Computed values

* wurtzite GaN, sulfur replacing nitrogen (S_N), +1 charge state, 1 × 10²⁰ defects per cm³, excluding phonon scattering by free carriers: HSE06 (partly with r2SCAN force constants) + T-matrix and Boltzmann transport (remark: the same calculation in r2SCAN missed its lab check on dopants that give free carriers) ⟨τph-def⁻¹⟩ at 1 THz (mass difference only) 0.0028 ns⁻¹, ⟨τph-def⁻¹⟩ at 1.5 THz (mass difference only) 0.014 ns⁻¹, ⟨τph-def⁻¹⟩ at 2 THz (mass difference only) 0.046 ns⁻¹, ⟨τph-def⁻¹⟩ at 3 THz (mass difference only) 0.25 ns⁻¹, ⟨τph-def⁻¹⟩ at 4 THz (mass difference only) 1.0 ns⁻¹, ⟨τph-def⁻¹⟩ at 6 THz (mass difference only) 1.3 ns⁻¹
* corundum (Al2O3), vanadium replacing aluminum, q = -1, S = 3/2, without phonon–carrier scattering, n_def = 1×10²⁰ cm⁻³: PBEsol (partly with r2SCAN force constants) + T-matrix and Boltzmann transport (remark: the same calculation in r2SCAN missed its lab check on dopants that give free carriers; leaves out scattering by the defect's spin or reorientation) ⟨τph-def⁻¹⟩ at 2 THz (mass difference only) 0.069 ns⁻¹, ⟨τph-def⁻¹⟩ at 3 THz (mass difference only) 0.43 ns⁻¹, ⟨τph-def⁻¹⟩ at 4 THz (mass difference only) 1.8 ns⁻¹, ⟨τph-def⁻¹⟩ at 6 THz (mass difference only) 29 ns⁻¹, ⟨τph-def⁻¹⟩ at 8 THz (mass difference only) 57 ns⁻¹, ⟨τph-def⁻¹⟩ at 12 THz (mass difference only) 27 ns⁻¹
* C (space group Fd-3m), Pd on C's site, charge +2, no free-carrier scattering, 1e20 defects/cm³: HSE06 (partly with r2SCAN force constants) + T-matrix and Boltzmann transport (remark: the same calculation in r2SCAN missed its lab check on dopants that give free carriers; from a small supercell, whose images affect the defect strongly) ⟨τph-def⁻¹⟩ at 4 THz (mass difference only) 4.1 ns⁻¹, ⟨τph-def⁻¹⟩ at 6 THz (mass difference only) 56 ns⁻¹, ⟨τph-def⁻¹⟩ at 8 THz (mass difference only) 810 ns⁻¹, ⟨τph-def⁻¹⟩ at 12 THz (mass difference only) 130 ns⁻¹, ⟨τph-def⁻¹⟩ at 16 THz (mass difference only) 64 ns⁻¹, ⟨τph-def⁻¹⟩ at 24 THz (mass difference only) 75 ns⁻¹
* 3C-SiC (space group F-43m), calcium replacing silicon (Ca_Si), q = +1, S = 3/2, without phonon–carrier scattering, n_def = 1×10²⁰ cm⁻³: r2SCAN + T-matrix and Boltzmann transport (remark: this method missed its lab check on dopants that give free carriers; leaves out scattering by the defect's spin or reorientation) ⟨τph-def⁻¹⟩ at 2 THz (mass difference only) 0.012 ns⁻¹, ⟨τph-def⁻¹⟩ at 3 THz (mass difference only) 0.071 ns⁻¹, ⟨τph-def⁻¹⟩ at 4 THz (mass difference only) 0.27 ns⁻¹, ⟨τph-def⁻¹⟩ at 6 THz (mass difference only) 2.3 ns⁻¹, ⟨τph-def⁻¹⟩ at 8 THz (mass difference only) 17 ns⁻¹, ⟨τph-def⁻¹⟩ at 12 THz (mass difference only) 20 ns⁻¹